First-principles data

Compound, Symmetry, System, Method, Remark, Work function [eV]
PdNi (100), Pmmn, 5.4 Å film, vdW-DF-cx, -, 4.53
Nb2C (diniobium carbide), P-3m1, "(11-20) slab, 7.8 Å film", PBE, -, 3.38
WMoSi4, Cmme, "(110) surface, 7.8 Å film", LDA, -, 5.01
LiTiO2 (001), I4_1/amd, 8.4 Å film, r2SCAN, -, 2.22
RbFe2Bi2, I4/mmm, "(101) surface, 10.5 Å film", PBEsol, -, 3.00
NbW4, Fmmm, "(010) surface, 9.0 Å film", PBEsol, -, 4.80
ZrSnSe4, C2/m, "2D sheet, 1 layer", r2SCAN, -, 6.09
La3ScGe3, P-6m2, "(11-20) surface, 7.0 Å film", r2SCAN, -, 3.49
SnGeSb2Te5 (010), Cm, 9.3 Å film, r2SCAN, -, 4.81
MoSe2, -, "As substituting for Se in a sheet, 1 in 24", BLYP, doubtful, 5.21
ZrN (zirconium nitride), -, "slab model of the (10-10) surface, about 11 Å thick, with P for the outermost N", PBEsol, -, 4.88
WMo2N3 (11-20), P-6m2, 8.5 Å film, PBE, -, 4.34
IrNiGe2 (100), Pmn2_1, 5.4 Å film, PW91, -, 4.55
Pt3NiSi4 (010), P2_1/m, 7.1 Å film, PBEsol, -, 4.80
CaMg (11-20), R-3m, 11.1 Å film, AM05, -, 1.75
CoCu2 (100), I4/mmm, 3.7 Å film, r2SCAN, -, 4.43